{"formula": "CaYSi₂", "sg": "Pmma", "xc": "DFT (r2SCAN)", "formation energy [eV per atom]": -0.75}